First-principles data

According to revPBE+D3, barium manganite (space group P6₃mc, no. 186) (remark: of the electrons alone, at long wavelengths) has a refr. index of 2.38 and an optical birefringence of 0.777. At the BLYP level, BaLa₂ZnO₅ (space group I4/mcm, no. 140) (remark: of the electrons alone, at long wavelengths) shows a refr. index of 2.15 and an optical birefringence of 0.0220.